Na2K2IO6 (C2/m) by r²SCAN shifted to the HSE06 gap => α_dir(589 nm) 45 per μm
BaAl2GeS6 (P1) by r2SCAN => 1D u_rms(Ba) at 298 K 0.151 Å, 1D u_rms(Al) at 298 K 0.100 Å, 1D u_rms(Ge) at 298 K 0.096 Å, 1D u_rms(S) at 298 K 0.109 Å
Zr3Ir2Zn3 (P-62m), 193Ir Mössbauer spectrum by r2SCAN => quadrupole splitting (QS) at the Ir site 4.19 mm/s, iridium electric field gradient (Vzz) 27.2 ×10²¹ V/m², iridium electric field gradient (EFG) asymmetry parameter 0.00
ZnK2Te2 (Ibam) by r²SCAN+rVV10 and r²SCAN => electron polaron effective mass 1.5 m0, hole polaron effective mass 2.9 m0
ordered In0.2Al0.8Sb (Imm2), H interstitial (H_i) by DD-RSH-CAM => (+/-) level relative to the valence band maximum 0.53 eV, (+/-) level's depth below the conduction band minimum 1.09 eV
Hf2MnAu (P4/mmm) by r²SCAN with spin–orbit coupling => local orbital moment on Hf for spin quantisation along the c axis -0.057 Bohr magnetons, local orbital moment on Hf for spin quantisation along the a axis -0.047 Bohr magnetons
In2CdIrRb (P4/mmm), 193Ir Mössbauer effect by r2SCAN => quadrupole splitting (QS) at the Ir site -0.08 mm/s, iridium electric field gradient (Vzz) -0.53 ×10²¹ V/m², iridium electric field gradient (EFG) asymmetry parameter 0.00
sodium yttrium pyrophosphate (NaYP2O7) (P21), at 300 kelvin by r2SCAN => lattice thermal conductivity along the a axis within a single 100 nm grain 1.4 W/m-K, lattice thermal conductivity along the c axis within a single 100 nm grain 1.1 W/m-K
PtIrVNb (Pmmm) by r2SCAN => Weiss constant θ -291 K
Pd2IrLa3 (Cmmm), 193Ir Mössbauer effect by r2SCAN => quadrupole splitting (QS) at the Ir site 0.42 mm/s, iridium electric field gradient (Vzz) 2.50 ×10²¹ V/m², iridium electric field gradient (EFG) asymmetry parameter 0.69
Ba2LaAuO6 (Fm-3m), holes by HSE06 with spin–orbit coupling => Seebeck coefficient (1e+18 cm⁻³ doping, 300 K) 726 uV/K, Seebeck coefficient (1e+19 cm⁻³ doping, 300 K) 528 uV/K, Seebeck coefficient (1e+20 cm⁻³ doping, 300 K) 331 uV/K, Seebeck coefficient (1e+21 cm⁻³ doping, 300 K) 147 uV/K
Cd2EuAs2 (P-3m1) by r²SCAN+U => Weiss constant θ 8.2 K